half-Heusler YPdSb (at 600 kelvin) was studied in DFT (r2SCAN), where its cubic forces at classical thermal displacements percent of harmonic equals 23, its four phonon percent of heat carrying phonons scattering equals 15 and its tunnelling percent of conductivity equals 2.